Computed values

We ran r2SCAN on ZrO2: monoclinic ZrO2 with 2 H added, structure af5433 and found that its ΔE vs. initial structure is -2.26 eV.

We ran r2SCAN on the Si supercell containing 2 additional O (structure 762746) and found that its ΔE vs. initial structure is -0.39 eV.

We ran PBEsol on GaN: the GaN(10−10) surface with 1 Mg and 1 O added, structure a90fac and found that its ΔE vs. initial structure is 0.10 eV.

We ran PBEsol on the defect complex in AlN created by introducing 1 B, 1 Sc and 1 H and removing 2 Al (charge state −1, configuration 49008d) and found that its ΔE vs. initial structure is -1.75 eV.

We ran PBEsol on SiC: 4H-SiC with 3 C and 1 O added, and 2 Si removed, structure a748c9 and found that its ΔE vs. initial structure is -6.30 eV.

When HfO2: the (−111) surface of monoclinic HfO2 with 4 H added and 1 O removed, structure 1cfb4e is calculated with PBEsol, the ΔE vs. initial structure is -0.09 eV.

We ran PBEsol on Ru: the Ru(0001) surface with 1 C, 1 Ru and 3 H added, structure 1e02d0 and found that its ΔE vs. initial structure is -0.69 eV.

We ran PBEsol on BN: monolayer hexagonal BN with 3 Si added, structure 7e88e7 and found that its ΔE vs. initial structure is -6.76 eV.

We ran PBEsol on In2O3: In2O3 with 3 O removed, in charge state +2, structure 2f0869 and found that its ΔE vs. initial structure is -0.07 eV.

When MgO: MgO with 2 B, 1 C and 1 O added, and 2 Mg removed, in charge state +1, structure 1d65e1 is calculated with PBEsol, the ΔE vs. initial structure is -0.85 eV.

When Al2O3: α-Al2O3 with 2 N added and 1 O removed, in charge state −2, structure a189a6 is calculated with PBEsol, the ΔE vs. initial structure is 0.03 eV.

When InP: InP with 1 Be, 1 Mg and 2 H added, and 2 In removed, structure 96e5bb is calculated with PBEsol, the ΔE vs. initial structure is 0.18 eV.

When TiN: the TiN(001) surface with 1 O and 2 H added, and 1 Ti removed, structure 3717ed is calculated with r2SCAN, the ΔE vs. initial structure is -1.88 eV.

We ran PBEsol on Ge: germanium with 4 O and 1 Sn added, and 1 Ge removed, structure b9ce88 and found that its ΔE vs. initial structure is -1.17 eV.